Q: What does r2SCAN+rVV10 give for a free-standing (111) slab of nonpolar orthorhombic (Pbcn) HfO2 with 5 cation layers (indexed on a 4.9 × 5.7 × 5.2 Å cell, bare) (remark: the same calculation in HSE06 missed its lab check; the k-mesh can miss a band edge)?
A: The ionisation energy (from the bulk band edge, mean of both faces) is 7.87 eV.

Task: estimate the HSE06 on r2SCAN+rVV10 geometries result for an unsupported 6-cation-layer ZrO2 (100) slab cleaved from the monoclinic P21/c phase (with 2 HF taken up on each face per 28 Å² cell) (remark: not checked against measurements; sensitive to the arrangement of H; the k-mesh can miss a band edge).
Answer: ionisation energy (mean of both faces) 8.76 eV, electron affinity (mean of both faces) 3.36 eV and theoretical band gap (counting any surface states) 5.40 eV